Calculated properties

r²SCAN + SOC run on Mn2FeGa [Fm-3m] finished: magnetic anisotropy constant = -1.66 MJ/m³, magnetic anisotropy energy = -0.18 meV per magnetic atom
r²SCAN + SOC run on HfTi2Sn [P4/mmm] finished: magnetic anisotropy constant = -0.28 MJ/m³, magnetic anisotropy energy = -0.068 meV per magnetic atom